Simulation summary

ReSeTe (001) (F-43m), 15.3 Å film | HISS+SOC | workfunction: 4.8 eV
Sc2CuSe (010) (Cmcm), 10.5 Å film | HISS | workfunction: 3.5 eV
NbNi4Al5 (101) (P4/mmm), 8.4 Å film | DFT (PBEsol) | workfunction: 4.5 eV
Ti3TaNb2Ru6 (10-10) (P-3m1), 3.8 Å film | DFT (PBEsol) | workfunction: 4.1 eV
LaIrSn (10-10) (P-62m), 12.9 Å film | r2SCAN+SOC | workfunction: 2.8 eV
CaIrFeGe2 (100) (I-4m2), 4.1 Å film | SOGGA | workfunction: 4.0 eV
Ti2TaW2Mo4 (C2/m), (001) surface, 13.4 Å film | r2SCAN meta-GGA | workfunction: 4.6 eV
beta-FeB (Pnma), (001) surface, 5.9 Å film | r2SCAN meta-GGA (remark: doubtful) | workfunction: 4.7 eV [measured: FeB (Pnma): work function = 3.6 eV]
LiSrZnF6 (11-20) (P312), 7.7 Å film | HSE12s | workfunction: 10.0 eV
LaPd2Ga (R-3m), (11-20) surface, 4.4 Å film | DFT (PBEsol) | workfunction: 3.8 eV
Ga2BAs3 (100) (I-4m2), 5.6 Å film | r2SCAN meta-GGA (remark: doubtful) | workfunction: 5.1 eV
La2ReO5 (101) (I4/m), 9.9 Å film | optPBE-vdW | workfunction: 3.4 eV
Sc5ZrRh6 (010) (Cmmm), 20.2 Å film | r2SCAN+rVV10 | workfunction: 4.0 eV
Pd4Si, (101)-oriented film, about 9 Å thick | HSE06 hybrid DFT | workfunction: 4.8 eV
Sr3MgIn2, (110)-oriented film, about 9 Å thick, with Sn for the outermost In | WC | workfunction: 2.5 eV
Sc2CuS (001) (Cmcm), 11.2 Å film | DFT (PBEsol) | workfunction: 3.3 eV
HfCoAl2 (Cmcm), (001) surface, 13.2 Å film | r2SCAN meta-GGA | workfunction: 4.0 eV
Pd8Si2P (C2/m), (110) surface, 11.6 Å film | HSE06 hybrid DFT | workfunction: 4.5 eV
Ca3Zn2Ge4 (010) (C2/m), 8.4 Å film | vdW-DF3-opt1 | workfunction: 3.6 eV
SrLaPd2As2 (11-20) (P-3m1), 6.5 Å film | DFT (PBEsol) | workfunction: 3.9 eV
Co8Au (001) (I4/mmm), 7.1 Å film | r2SCAN meta-GGA | workfunction: 4.5 eV
La2O (110) (P4/mmm), 12.8 Å film | HSE06 hybrid DFT | workfunction: 2.4 eV
HfWN (11-20) (P3m1), 6.2 Å film | r2SCAN meta-GGA | workfunction: 3.3 eV
Ca4Au5In (P4/mmm), (110) surface, 7.6 Å film | DFT (PBEsol) | workfunction: 3.2 eV